## PdCuAsO in P4/nmm, tetragonal
MACE-MPA-0 (machine-learned potential) results
lowest zone-center optical phonon frequency (negative if imaginary): 29.34 cm^-1

## YFe2Ga2C in P4/mmm, tetragonal
SOGGA results
lowest zone-center optical phonon frequency (negative if imaginary): 132.9 cm^-1

## MgY2ScO in P4/mmm, tetragonal
DFT-PBEsol results
lowest zone-center optical phonon frequency (negative if imaginary): 116.8 cm^-1

## β-arsenic telluride, -4.5% axial strain along [0001] at fixed cross-section
rVV10 results
lowest zone-center optical phonon frequency (negative if imaginary): -44.64 cm^-1

## AuRhO2 in P63/mmc, hexagonal
DFT (LDA) results
lowest zone-center optical phonon frequency (negative if imaginary): 41.16 cm^-1

## In3Al2P4Sb in Imm2, +1.6% uniaxial strain along [100]
DFT-PBEsol results
lowest zone-center optical phonon frequency (negative if imaginary): 41.82 cm^-1

## LaRhF6 in R-3, rhombohedral
DFT-PBEsol results
lowest zone-center optical phonon frequency (negative if imaginary): 74.98 cm^-1
ε∞ (isotropic average): 2.693
long-wavelength index of refraction (isotropic average): 1.641

## Sn2Te3 in P-3m1, trigonal
rVV10 results
lowest zone-center optical phonon frequency (negative if imaginary): 35.47 cm^-1

## BaAu2P4 in I4/mmm, tetragonal
vdW-DF-cx results
lowest zone-center optical phonon frequency (negative if imaginary): 29.68 cm^-1

## FeCo2Al4 in I4/mmm, tetragonal
DFT-r2SCAN results
remark: doubtful
lowest zone-center optical phonon frequency (negative if imaginary): 124.6 cm^-1

## Ge2NiF6 in P-3, trigonal
rVV10 results
remark: doubtful: the cell may not be fully relaxed
lowest zone-center optical phonon frequency (negative if imaginary): -39.69 cm^-1

## BiO2 in C2/c
DFT (LDA) results
lowest zone-center optical phonon frequency (negative if imaginary): 57.43 cm^-1